{"compound": "amorphous phase of InGaZnO4 (3 K/ps quench)", "system": "O atom (bonded to 1 In and 2 Ga; to 1 In, 2 Ga and 1 Zn without the defect; 2.57 Å from the defect) at an O vacancy with one H 3.4 Å away (charge -1; as H on metal; the missing O was bonded to 2 Ga and 2 Zn; the metals nearest to the vacant site are Zn at 1.3 Å, Zn at 1.6 Å, Ga at 2.3 Å, In at 2.8 Å and Ga at 3.2 Å)", "method": "LAK on r²SCAN geometries", "remark": "such values missed their lab check; a learned potential made the glass; it may ionize in a larger cell; metals trap two of the electrons, and in HSE06 such forms are almost never as stable as charge +1; the sign means little, as η is near 1", "¹⁷O QCC (C_Q) [MHz]": -3.82}